{"formula": "LiLuO₂", "sg": "No. 11", "xc": "HSE", "theoretical band gap [eV]": 5.93}
{"formula": "KCu2GeTe4", "sg": "I-42m", "xc": "r²SCAN", "theoretical band gap [eV]": 0.00}